Simulation summary

clean (0001) surface of ruthenium, reaction RuO4 → RuO3* + O* at a full inhibitor layer of 1,2,4-triazole (bound by triazole → C2H3N3*; 3.8 per nm²), A = 1.57 nm² per cell
functional: optB88-vdW//r2SCAN+rVV10
remark: not checked against measurements
reaction energy (from the separated reactants to the adsorbed products): -1.97 eV